Computed values

In$_{6}$GaN$_{7}$ [R$\bar{3}$], neutral H interstitial, 28-atom cell, from the pure elements by r2SCAN+D4+SOC (remark: doubtful: it includes the strain energy of another functional's geometry) => energy of formation 1.17 eV
Zr$_{5}$Ge$_{4}$ [P6$_{3}$/mcm], neutral Ge vacancy (8-fold site), 36-atom cell, Zr-rich by PBEsol => energy of formation -0.75 eV
MgZnO$_{2}$ [P6$_{3}$mc], neutral Cu interstitial, 32-atom cell, from the pure elements by LDA (remark: doubtful: it includes the strain energy of another functional's geometry) => energy of formation 3.53 eV
Ti$_{5}$Hf$_{2}$C$_{2}$N$_{5}$ [P$\bar{1}$], neutral N vacancy (next to 6 Ti), 28-atom cell, from the pure elements by LDA (remark: doubtful: it includes the strain energy of another functional's geometry) => energy of formation 3.47 eV
Mg$_{5}$Pt$_{6}$Ni [Immm], neutral B interstitial, 36-atom cell, from the pure elements by PBEsol => energy of formation -0.58 eV
RbFeGaF$_{6}$ [P312], neutral F vacancy, 27-atom cell, from the pure elements by HSE06 (remark: doubtful: it includes the strain energy of another functional's geometry) => energy of formation 6.22 eV
CsHg$_{2}$InTe$_{4}$ [I222], neutral Cs vacancy, 32-atom cell, from the pure elements by r2SCAN+D3(BJ)-ATM (remark: doubtful: it includes the strain energy of another functional's geometry) => energy of formation 4.32 eV
Cs$_{3}$KCl$_{4}$ [Cmmm], neutral Cs vacancy (site 1 of 2), 32-atom cell, from the pure elements by LDA => energy of formation 5.64 eV
tetragonal Rh₆MnNb [P4/mmm, tetragonal], neutral Mn monovacancy, 32-atom simulation cell, with respect to the elemental phases by SevenNet-0 (machine-learned potential) => energy of formation 1.76 eV
NiCu$_{7}$ [P2/m], neutral Ni vacancy, 32-atom cell, Ni-rich by SevenNet-l3i5 (machine-learned potential) => energy of formation 1.03 eV
WRu$_{2}$Pt [P4/mmm], neutral Ru antisite on the Pt site, 32-atom cell, from the pure elements by WC (remark: doubtful: it includes the strain energy of another functional's geometry) => energy of formation 0.54 eV
In$_{7}$As$_{5}$Sb$_{2}$ [Immm], neutral As vacancy (site 1 of 3), 28-atom cell, from the pure elements by vdW-DF2 (remark: doubtful: it includes the strain energy of another functional's geometry) => energy of formation -0.08 eV